Simulation summary

Task: estimate the r2SCAN meta-GGA result for Ta3Ag2 (I4/mmm, no. 139).
Answer: V/N 18 Å³/atom

Q: What does DFT (PBEsol) give for WAu3 (Pmmn)?
A: The V/N is 17 Å³/atom.

Q: What does r2SCAN meta-GGA give for Ba4PbO5 (I4, no. 79)?
A: The V/N is 21 Å³/atom.

Task: estimate the r2SCAN meta-GGA result for InBP2 (P3m1, no. 156) (+1.5% equibiaxial strain in (0001)).
Answer: V/N 19 Å³/atom